Crystal; Symmetry; System; Method; Largest lasting magnetic moment of any d shell in the paramagnetic regime [μ_B]; Instantaneous d-shell moment (maximum over sites) [μ_B]
hexagonal Mn3Ge; -; copper replacing germanium, 1 in 6; PBEsol+DMFT; 3.311; 3.524
Ni4Ti3; R-3; -; PBEsol+DMFT; 0.107; 1.629